a vacant In site near the interface of HfO₂ with In-terminated InAs(001) (3.5 Å into the InAs from interface 2, the lower cation-terminated (001) face of InAs against HfO2, at a site bonded to 4 As) was studied in HISS (remark: one site in one model; one charge is only metastable; not converged with the cell's size; the same calculation in HSE06 missed its lab check), where its transition level above valence band of InAs (-1/-2) equals 1.03 eV.